Computed values

We ran PBEsol on r2SCAN geometries on one impact of a neutral 5 eV O atom on clean β-Si3N4 (0001) surface after reconstruction (incidence along the surface normal, lateral distance 1.78 Å to the N atom 0.8 Å below the top and 0.46 Å to the Si atom 1.9 Å below the top, slab temperature 0 K, at peak projectile force) (remark: not checked against measurements; one trajectory, not a mean) and found that its potential energy U, with U = 0 for the slab at rest and the projectile infinitely far away is 2.70 eV.